When the band of the O-H stretch of weakly hydrogen-bonded OH bonded to Si (the lower in wavenumber of 2 such; one mode per cell) at the reacting site before the step O-HfI3* + H2O → O-HfI2(OH)* + HI (earlier: HfI4 binds at O-H and loses I as HI) on α-cristobalite SiO2(101) with 4.9 single silanols per nm² (1.6 nm² cell) is calculated with PBEsol, the mean length of the stretching bonds is 0.983 Å.